Simulation summary

* wurtzite ZnS with 8.33% Ca on the cation sublattice, stress-free, one quasi-random Zn44Ca4S48 cell: r2SCAN+rVV10 mean BEC of Zn perpendicular to c 1.94 e, mean c-axis Born effective charge of Zn 2.02 e, mean BEC of Ca perpendicular to c 2.15 e, mean c-axis Born effective charge of Ca 2.35 e, mean BEC of S perpendicular to c -1.96 e, mean c-axis Born effective charge of S -2.05 e